{"compound": "87R-carborundum", "system": "uniaxial strain ∥ [1-100]: +0.75%", "method": "MACE-MPA-0 (machine-learned potential)", "E_strain [meV per atom]": 0.752, "stress along the uniaxial loading direction (positive for tension) [GPa]": 3.054}
{"compound": "In5Ga2P6As", "space_group": "R3m", "method": "SevenNet-l3i5 (machine-learned potential)", "heat of formation [eV/atom]": -0.25}
{"compound": "monoclinic GeLi₂S₄Sn", "space_group": "Cm, No. 8", "system": "-1.5% (100) biaxial strain, out-of-plane dimension fixed", "method": "HSE06 hybrid DFT", "computed min. direct gap [eV]": 2.888, "orientationally averaged effective hole mass (harmonic average) [mₑ]": 0.630, "E_strain [meV per atom]": 3.528, "average in-plane stress (tensile positive) [GPa]": -1.555}
{"compound": "monoclinic S₂SeTeZn₄", "space_group": "Pm, No. 6", "method": "rMS-RPBEl", "remark": "doubtful: it includes the strain energy of another functional's geometry", "heat of formation [eV/atom]": -0.56}
{"compound": "orthorhombic Mo₁₁Nb", "space_group": "Immm, No. 71", "method": "MACE-MPA-0 (machine-learned potential)", "remark": "without LO-TO splitting", "highest-frequency Γ mode without LO–TO splitting [cm-1]": 250}
{"compound": "Sb4S3Te3", "space_group": "Cm", "method": "DFT-LDA", "remark": "doubtful: it includes the strain energy of another functional's geometry", "heat of formation [eV/atom]": -0.23}
{"compound": "MgCoNi2B", "space_group": "P4/mmm", "method": "HSE06 hybrid DFT", "computed bandgap [eV]": 0.00}
{"compound": "tetragonal AgPd₂Zn", "space_group": "P4/mmm, No. 123", "system": "initially P4/mmm", "method": "optB88-vdW", "heat of formation [eV/atom]": -0.34}
{"compound": "GdScGa", "space_group": "I4/mmm", "method": "DFT (PBEsol)", "density [g/cm³]": 6.400, "avg. NN distance r_NN [Å]": 2.942, "lattice parameter along the a axis [Å]": 4.282, "lattice constant c [Å]": 15.39, "average distance from the Ga site to its 9 nearest neighbors [Å]": 3.011}
{"compound": "orthorhombic LuO₃Y", "space_group": "Pnma, No. 62", "system": "biaxial ε_∥ = +1.5%, (100) plane", "method": "DFT (PBEsol)", "electron effective mass m* [mₑ]": 0.44}
{"compound": "orthorhombic BiO₄Sc", "space_group": "Cmmm, No. 65", "method": "HSE06 hybrid DFT", "reflectance at 589 nm [%]": 13.80, "refractive index n (λ = 589 nm)": 2.182, "extinction coefficient k at 589 nm": 0.003, "refractive index n (λ = 193 nm)": 2.142}
{"compound": "trigonal La₂LuO₉Y₃", "space_group": "P3m1, No. 156", "method": "HSE06 hybrid DFT", "lattice parameter along the a axis [Å]": 3.731, "lattice constant c [Å]": 17.80, "density [g/cm³]": 6.681, "avg. NN distance r_NN [Å]": 2.311}